crystal & system & method & remark & isotropic hyperfine coupling constant of ¹⁷⁷Hf [MHz] & dipolar ¹⁷⁷Hf hyperfine coupling constant T (A∥ = a$_{iso}$ + 2T) [MHz] \\
\hline
monoclinic hafnium oxide & Sn$_{Hf}$-W$_{Hf}$ complex, charge -1, spin 1/2, about C1 symmetry, nucleus: Hf with 7 O at 2.05 to 2.24 Å, 3.4 Å from the atom with the most spin & HSE & hardly checked against measurements for such a metal; this charge is never the stable one; may be spin-contaminated; the isotropic part lacks core polarization & 15.8 & 0.49 \\